Calculated properties

crystal & symmetry & case & theory & result \\
\hline
Au2 Sb1 Sn1 & R-3m, #166 & biaxially strained by -1.5% in the (11-20) plane & HSE & density of states within about 0.2 eV of the Fermi level 0.396 states/eV per atom; mean Fermi velocity 11.21 10⁵ m/s \\
ZrVC & Cmmm & on the lattice of TiVC & HISS & density of states within about 0.2 eV of the Fermi level 0.330 states/eV per atom \\
P2 Pd1 Pt1 Y2 & P-6m2, #187 & - & WC & density of states within about 0.2 eV of the Fermi level 0.389 states/eV per atom \\
Hf2 Rh1 Ru1 & Fm-3m, #225 & - & r²SCAN & density of states within about 0.2 eV of the Fermi level 0.747 states/eV per atom; mean Fermi velocity 4.274 10⁵ m/s; Drude plasma energy (mean over directions) 5.507 eV; resistivity times mean free path, ρλ (mean over directions) 8.787 10⁻¹⁶ Ω m² \\
Au1 Si1 Sr1 & P63/mmc, #194 & - & r2SCAN-L & density of states within about 0.2 eV of the Fermi level 0.721 states/eV per atom \\
Al3 Ge1 Ru4 & P4/mmm, #123 & - & r²SCAN & density of states within about 0.2 eV of the Fermi level 0.663 states/eV per atom; shear modulus (Hill average) 109.0 GPa; Young's modulus (Hill average) 281.4 GPa; elastic constant C11 373.0 GPa; elastic constant C12 156.8 GPa; elastic constant C13 148.8 GPa \\
Li1 Rh2 Si2 & P4/mbm, #127 & - & r²SCAN & density of states within about 0.2 eV of the Fermi level 0.214 states/eV per atom \\
Pd1 Sn1 Y2 & Amm2, #38 & - & vdW-DF & density of states within about 0.2 eV of the Fermi level 0.581 states/eV per atom; mean Fermi velocity 3.256 10⁵ m/s \\